formula	space group	system	functional	remark	formation enthalpy [eV]
NbWMoSi6	Fmm2	neutral Si vacancy (next to 1 Mo, 3 Nb, 5 Si and 1 W), 27-atom cell, from the pure elements	PET-OMat-S (machine-learned potential)	-	2.5
cubic Ir2MgSi	Fm-3m, cubic	neutral iridium-on-magnesium antisite, 32-atom cell, from the pure elements	PET-OMAD-S (machine-learned potential)	-	2.7
monoclinic SSe7Sn4	Pm, monoclinic	neutral sulfur-on-tin antisite (site 3 of 4), 24-atom cell, from the pure elements	optB88-vdW	doubtful: it includes the strain energy of another functional's geometry	2.1
rhombohedral InO4ScZn	R3m, rhombohedral	neutral oxygen vacancy (next to 1 Sc and 3 Zn), 28-atom cell, from the pure elements	PBE	doubtful: it includes the strain energy of another functional's geometry	4.4
orthorhombic Al4BaCa	Pmmm, orthorhombic	neutral aluminum self-interstitial, 24-atom cell, from the pure elements	r2SCAN	doubtful: it includes the strain energy of another functional's geometry	0.3
orthorhombic B2C4Li	Amm2, orthorhombic	neutral boron-on-lithium antisite, 28-atom cell, from the pure elements	PBEsol	-	1.8
zincblende GaN	F-43m, cubic	neutral nitrogen vacancy, 32-atom cell, N-rich	PBE+D3(BJ)	doubtful: it includes the strain energy of another functional's geometry	3.7
cubic BiF6Na	Fm-3m, cubic	neutral bismuth self-interstitial, 32-atom cell, from the pure elements	vdW-DF	doubtful: it includes the strain energy of another functional's geometry	-5.5